First-principles data

- Ra2HgSn (space group Fm-3m): r²SCAN density 7.84 g/cm³, energy above competing phases -26 meV/atom, cohesive energy 2.30 eV/atom